First-principles data

Within PET-OMat-S (machine-learned potential), Ta3Fe5 [Cmmm] (remark: without LO-TO splitting) is found to have a highest-frequency Γ mode without LO–TO splitting of 257 cm-1. In experiments on Xe (fcc, Fm-3m), the band gap is 9.3 eV. Within N12-SX, Xe [#225] is found to have a calculated minimum direct band gap of 7.239 eV. Within vdW-DF, Ti5Rh3 [#229] is found to have a N(E) within ~0.2 eV of EF of 1.153 states/eV per atom. Within r2SCAN, NaAuSe [#63] (remark: doubtful) is found to have an effective mass of electrons of 0.43 m_e. Ru2FeAl [Fm-3m] was studied in PBEsol+SOC (remark: not the ground state), where its magnetization M equals 0.75 μ_B/atom. ZrAs2O6F2 [#164] (uniaxially strained by -1.2% along [0001]) was studied in HSE06+D3, where its atomic volume equals 15.3 Å^3/atom. Within SevenNet-l3i5 (machine-learned potential), Ga3N2As [#146] is found to have an atomic volume of 15.2 Å^3/atom. Fe5Ga2Sn [#139] was studied in PBEsol, where its density equals 8.961 g cm⁻³, its mean distance to the closest neighbouring atom equals 2.469 Å, its length of lattice vector a equals 4.227 Å, its c-axis length equals 11.15 Å and its average distance from the Sn site to its 8 nearest neighbors equals 2.581 Å. Within MACE-MPA-0 (machine-learned potential), NiPt6In [#123] (+1% isotropic strain within the (100) plane) is found to have an E_strain of 1.801 meV per atom and a mean in-plane normal stress in the tension-positive convention of 1.803 GPa. Within PET-OMAD-S (machine-learned potential), CoNiSi2 [#31] (shear strain of +3.6% between the [010] and [001] directions) is found to have an E_strain of 6.708 meV per atom and a σ_shear of 5.134 GPa. CdFeC2O6 [#148] (ferromagnetic (10-10) sheets with alternating magnetization) was studied in PBE0, where its maximum atom-resolved spin moment equals 3.601 Bohr magnetons. Within PBEsol, InAl5SbAs5 [#25] is found to have a ΔEf of -0.33 eV atom⁻¹.